HISS + transition-state theory with a kT/h prefactor run on vacant O site near the interface of SiO₂ on 4H-SiC (0001) and (000-1), 5.6 Å into the amorphous SiO2 from interface 2, the C face, (000-1), of 4H-SiC against SiO2, total charge 0, reaction: Si-Si + H2 → Si-H + H-Si (remark: one path at one site in one model; not checked against measurements) finished: log10 of the zero-point-corrected forward rate per second (at 125 °C) = -20.8, log10 of the zero-point-corrected forward rate per second (at 400 °C) = -6.8, log10 of the zero-point-corrected reverse rate per second (at 125 °C) = -26.8, log10 of the zero-point-corrected reverse rate per second (at 400 °C) = -10.4